DFT results

Formula  Space group  System  Theory  Remark  Isotropic ⁶⁷Zn hyperfine coupling a [MHz]  Axial ⁶⁷Zn hyperfine coupling b (A∥ = a + 2b) [MHz]
wurtzite ZnO  P63mc  vacancy of Zn, charge 0, spin 1, about Cs symmetry, nucleus: Zn with 4 O at 1.94 to 2.00 Å, 2.0 Å from the atom with the most spin, mean of 2 alike, the higher in isotropic coupling's size of 2 such  PBEsol on HSE06 geometries  the isotropic part lacks core polarization  -7.61  -1.04